Computed values

r²SCAN run on Y4FeTe (Pnma) finished: size of the spin moment per iron atom with spin-orbit interaction included = 2.58 Bohr magnetons
r²SCAN run on ScPuF6 (Fm-3m) finished: size of the spin moment per plutonium atom with spin-orbit interaction included = 4.23 Bohr magnetons, net μ_spin (SOC) = 4.85 μB per formula unit